Calculated properties

* Mo3ReS8 (Pmm2): PBE+D3(BJ) a 3.134 Å, lattice parameter b 12.05 Å, c 5.451 Å, ρ 5.894 g/cm^3, average nearest-neighbour interatomic distance 2.392 Å, minimum first-shell distance around Mo 2.397 Å
* SSeSn (C2/m), +1% uniaxial deformation along [010]: PBE+D3(BJ) a 13.44 Å, lattice parameter b 3.795 Å, c 6.476 Å, ρ 5.232 g/cm^3, average nearest-neighbour interatomic distance 2.634 Å, minimum first-shell distance around S 2.592 Å
* AgFeLiTe2 (C2/m): DFT-PBEsol (remark: not the ground state) a 7.674 Å, lattice parameter b 7.500 Å, c 5.337 Å, ρ 5.629 g/cm^3, average nearest-neighbour interatomic distance 2.677 Å, ∠(a, c) of the conventional cell 125.1 °
* MoSi4Ti (F222), +4.5% uniaxial deformation along [001]: DFT-PBE a 4.651 Å, lattice parameter b 8.144 Å, c 8.945 Å, ρ 5.021 g/cm^3, average nearest-neighbour interatomic distance 2.571 Å, minimum first-shell distance around Ti 2.623 Å
* AuGaHf (P-6m2), +4.5% (0001) biaxial strain: DFT-PBE a 4.682 Å, c 6.100 Å, ρ 12.77 g/cm^3, average nearest-neighbour interatomic distance 2.820 Å, minimum first-shell distance around Ga 2.705 Å, longest Ga–X distance (X = first-shell neighbor) 2.705 Å
* N2VZr (P-3m1), -4.5% (0001) biaxial strain: DFT-PBEsol a 2.804 Å, c 5.671 Å, ρ 7.316 g/cm^3, average nearest-neighbour interatomic distance 2.094 Å, minimum first-shell distance around V 2.031 Å, longest V–X distance (X = first-shell neighbor) 2.031 Å
* Al5As2P3 (R3m), +2% uniaxial deformation along [0001]: DFT-PBE a 3.941 Å, c 49.43 Å, ρ 2.830 g/cm^3, average nearest-neighbour interatomic distance 2.424 Å, minimum first-shell distance around As 2.450 Å, longest As–X distance (X = first-shell neighbor) 2.505 Å
* HfN3Ti2 (I4/mmm): DFT-PBEsol a 3.060 Å, c 12.97 Å, ρ 8.648 g/cm^3, average nearest-neighbour interatomic distance 2.087 Å
* OSW (Cmmm): DFT-PBEsol a 6.901 Å, lattice parameter b 8.411 Å, c 2.913 Å, ρ 9.110 g/cm^3, average nearest-neighbour interatomic distance 2.116 Å, minimum first-shell distance around S 2.334 Å
* TaMoS3Se (P3m1): PBE+D3(BJ) a 3.257 Å, c 12.20 Å, ρ 6.696 g/cm^3, average nearest-neighbour interatomic distance 2.455 Å
* Eu2YCo (Pnma): PBE+U a 7.425 Å, lattice parameter b 9.937 Å, c 6.649 Å
* rock-salt LaTe (Fm-3m): DFT-PBEsol a 6.389 Å, ρ 6.788 g/cm^3, average nearest-neighbour interatomic distance 3.194 Å; vs experiment: a = 6.41 Å (rock-salt), density = 6.68 g/cm³ (cubic, theoretical density)
* HfO8TiZr2 (Cm): DFT-r2SCAN a 11.12 Å, lattice parameter b 3.956 Å, c 7.886 Å, ρ 5.497 g/cm^3, average nearest-neighbour interatomic distance 2.008 Å, ∠(a, c) of the conventional cell 110.8 °
* MgO2Zn (Cm), -1% (100) biaxial strain: DFT-r2SCAN a 21.55 Å, lattice parameter b 3.232 Å, c 5.557 Å, ρ 4.320 g/cm^3, average nearest-neighbour interatomic distance 1.957 Å, minimum first-shell distance around Zn 1.960 Å
* GePt2 (P63/mmc), under an applied pressure of 10 GPa: DFT-PBEsol a 4.248 Å, c 5.572 Å, ρ 17.65 g/cm^3, average nearest-neighbour interatomic distance 2.564 Å, minimum first-shell distance around Ge 2.453 Å, longest Ge–X distance (X = first-shell neighbor) 2.453 Å
* N7Sc6Y (C2/m), +2% (010) biaxial strain: DFT-PBEsol a 14.25 Å, lattice parameter b 3.175 Å, c 8.012 Å, ρ 4.512 g/cm^3, average nearest-neighbour interatomic distance 2.241 Å, minimum first-shell distance around Y 2.351 Å